Calculated properties

In on S's site in free-standing monolayer 1T-SnS2
functional: rev-vdW-DF2
remark: the same atoms are lower as another defect; not checked against measurements
formation energy of the neutral defect relative to solid In and α-S: 1.55 eV